First-principles data

With r²SCAN, we obtain for a (010) slab of In$_4$AuPdSr$_2$ (Amm2, No. 38) (slab thickness = 4.6 Å) a density of states within about 0.2 eV of the Fermi energy of 0.748 states/eV per atom.